We ran r2SCAN+rVV10 on a single Cu adatom on the Mo(110) surface whose outermost layer is one-quarter Zr (remark: the added element's arrangement is assumed) and found that its shortest distance to an Mo atom at the transition state of the lowest-barrier hop is 2.38 Å, its perpendicular height at the transition state for the most favourable hop, referenced to the clean surface's highest atom is 1.89 Å, its Bader partial charge at the lowest-barrier hop's transition state is -0.32 e and its adatom spin moment magnitude (Hirshfeld) at the lowest-barrier hopping saddle point is 0.00 μB.